First-principles data

BaSrTi2O6 (BST50) [Fm-3m, #225], uniaxially strained by +0.8% along [001]; GGA-PBE; energy relative to the unstrained cell: 0.569 meV/atom; uniaxial stress, positive in tension: 1.862 GPa
Mo1 N4 Ti4 V3 [Pmm2, #25], ε_biax = +3% in the (010) plane; GGA-PBEsol; volume: 12.2 Å³ per atom
Ag2 Br3 [R-3c, #167]; GGA-PBEsol; density of states within about 0.2 eV of the Fermi level: 1.001 states/eV per atom
Ga1 In3 S1 Se3, sheet, biaxial in-plane strain ε = +2.4%; DFT-LDA; mean distance to the nearest neighbour: 2.518 Å; height between the outermost atoms: 5.094 Å; shortest distance from S to its first shell of neighbours: 2.342 Å; longest distance from S to its first shell of neighbours: 2.547 Å
Li2TaNbO6 [R3]; rev-vdW-DF2 (remark: doubtful); mean electron effective mass: 3.12 electron masses
Cd2 Se3 Te1 Zn2 [Pmm2, #25], shear strain of +3.6% between the [001] and [010] directions; PET-MAD-S 1.6 (machine-learned potential); lowest optical phonon at the zone centre (negative if imaginary): 41.66 cm⁻¹
Co3NiSi8 [Cmmm], at 4 GPa; GGA-PBE; lattice constant a: 7.550 Å; lattice constant b: 10.66 Å; lattice constant c: 3.762 Å; density: 5.048 g/cm³; mean distance to the nearest neighbour: 2.297 Å
CoPt2PdSi4 [Pm]; PET-OMat-S (machine-learned potential); lowest optical phonon at the zone centre (negative if imaginary): 71.31 cm⁻¹
WSe3 (tungsten triselenide) [P-42_1m, #113]; PBE+D3(BJ); lattice constant a: 11.80 Å; lattice constant c: 3.854 Å; density: 5.209 g/cm³; mean distance to the nearest neighbour: 2.310 Å; shortest distance from W to its first shell of neighbours: 2.267 Å; longest distance from W to its first shell of neighbours: 2.437 Å
Nb1 S7 Se1 W3 [P3m1, #156]; GGA-PBEsol; density of states within about 0.4 eV of the Fermi level: 0.188 states/eV per atom
Cd1 Li6 Zn1 [R-3m, #166], -3.6% biaxial (0001) strain at constant perpendicular cell length; GGA-PBEsol; density of states within about 0.2 eV of the Fermi level: 0.417 states/eV per atom; energy relative to the unstrained cell: 10.20 meV/atom; mean in-plane stress, positive in tension: -2.772 GPa
cubic RbCdF3 [Pm-3m]; PET-OMat-S (machine-learned potential); volume: 18.3 Å³ per atom
Co1 Mn2 Pt1 [P4/mmm, #123], in the Mn2CoNi lattice; r2SCAN meta-GGA; mean distance to the nearest neighbour: 2.462 Å; mean distance from the Pt site to its 8 nearest neighbours: 2.576 Å
LaBiAl2O6 [P4/mmm]; PET-OMat-S (machine-learned potential); lowest optical phonon at the zone centre (negative if imaginary): -132.7 cm⁻¹
N2 Ta1 V1 [P3m1, #156]; PW91; density of states within about 0.2 eV of the Fermi level: 0.412 states/eV per atom; mean Fermi velocity: 2.609 10⁵ m/s
Sc4AlN5 [R-3m]; MACE-MPA-0 (machine-learned potential); shear modulus (Hill average): 150.7 GPa; Young's modulus (Hill average): 364.4 GPa; elastic constant C11: 423.9 GPa; elastic constant C12: 117.3 GPa; elastic constant C13: 84.62 GPa; elastic constant C33: 457.6 GPa
TiS2 [Pca21], on the lattice of HfS2; r2SCAN meta-GGA; mean electron effective mass: 1.94 electron masses [experiment: TiS2 (C6, P-3m1): electron mass 1.5 m_e (single crystal, 9e+20 carriers per cm³, 298 K, n-type, Ti-rich)]
Al3 As2 In1 P2 [I2_12_12_1, #24]; PET-OMat-S (machine-learned potential); volume: 23.4 Å³ per atom
layered LiMoO2 [R-3m, #166]; GGA-PBEsol; volume: 8.8 Å³ per atom
Si1 Sn1 [Pmma, #51]; PET-OMAD-S (machine-learned potential); bulk modulus: 58 GPa
α-gallium(III) oxide, +1.5% [1-100] uniaxial strain, lateral dimensions fixed; GGA-PBEsol; energy relative to the unstrained cell: 2.365 meV/atom; uniaxial stress, positive in tension: 5.524 GPa
As2 O5 Si1 [Cmc2_1, #36]; SevenNet-l3i5 (machine-learned potential); shear modulus (Hill average): 38.62 GPa; Young's modulus (Hill average): 94.26 GPa
Al8 Eu1 Sr1 [Cmmm, #65], ε_biax = -4.5% in the (001) plane; PET-OMat-S (machine-learned potential); volume: 20.7 Å³ per atom
Nb1 Ta1 W2 [C2/c, #15]; revTPSS (remark: doubtful: it includes the strain energy of another functional's geometry); formation energy: -0.03 eV per atom
Al2 La1 Si2 Y1 [Imm2, #44]; PET-OMat-S (machine-learned potential); lowest optical phonon at the zone centre (negative if imaginary): 96.65 cm⁻¹
YNbO4 (yttrium niobate) [P2_1, #4], ε_biax = -2% in the (001) plane; rev-vdW-DF2; hole mass (harmonic mean over directions): 1.701 m_e
Bi2 In2 Se1 Te5, sheet; GGA-PBEsol; mean distance to the nearest neighbour: 2.924 Å; height between the outermost atoms: 7.120 Å; lattice constant a: 4.195 Å; lattice constant b: 7.477 Å; mean distance from the In site to its 6 nearest neighbours: 2.993 Å
Tl2LiInCl6 [P-3m1], +1% uniaxial strain along [0001]; HSE06@PBE; theoretical smallest direct gap: 4.906 eV
Ge1 Si4 [R3m, #160]; DFT-LDA; mean electron effective mass: 0.26 electron masses
TiNb2Mo3Co7 [R3m]; PW91; net magnetic moment: 0.09 μB per atom
K3Cd2Cl7 [I4/mmm]; r2SCAN meta-GGA; mean electron effective mass: 0.46 electron masses
CsCl-type CoFe; GGA-PBE; density: 8.309 g/cm³; mean distance to the nearest neighbour: 2.461 Å; lattice constant a: 2.841 Å; mean distance from the Co site to its 12 nearest neighbours: 2.588 Å [experiment: density 8.2 g/cm³ (wairauite), a = 2.86 Å (wairauite)]